Computed values

InGa₂Al₃N₆ [No. 156], under uniaxial strain of -2% in the [0001] direction
functional: DFT-PBEsol
E(ε) − E(0): 4.560 meV atom⁻¹
uniaxial stress (+ tensile, − compressive): -6.096 GPa

Zn2TiSnO6 [C2/m]
functional: DFT-PBEsol
effective mass of electrons: 0.36 m₀

ordered Ga₀.₈Al₀.₂Sb [No. 82]
functional: PBE+D3
calculated minimum vertical band gap: 0.180 eV
measured: Ga0.8Al0.2Sb (alloy, F-43m): band gap = 0.94 eV (300 K, cast ingot, p-type 8.6e17 to 2.8e18 cm-3, optical)

ZrCoBi [No. 216], under uniaxial strain of -0.5% in the [001] direction
functional: DFT-PBE
lowest zone-centre optic mode frequency (negative when imaginary): 170.8 cm-1